- orthorhombic cadmium chloride (CdCl2) (space group Pnnm), temperature: 800: PET-MAD, by heating in classical dynamics lowest temperature at which the thermally averaged structure changes symmetry on heating in MD with a foundation-model potential 650 K
- tetragonal divanadium hydride (V2H) (space group P42/nnm), temperature: 800: PET-MAD, by heating in classical dynamics lowest temperature at which the thermally averaged structure changes symmetry on heating in MD with a foundation-model potential 275 K
- triclinic Li2SeCl6 (space group P1), temperature: 400: PET-MAD, by heating in classical dynamics lowest temperature at which the thermally averaged structure changes symmetry on heating in MD with a foundation-model potential 112 K
- orthorhombic InTa2S4 (space group Imm2), temperature: 1200: PET-MAD, by heating in classical dynamics lowest temperature at which the thermally averaged structure changes symmetry on heating in MD with a foundation-model potential 488 K
- tetragonal BiSn2Te2 (space group I4/mmm), temperature: 800: PET-MAD, by heating in classical dynamics lowest temperature at which the thermally averaged structure changes symmetry on heating in MD with a foundation-model potential 75 K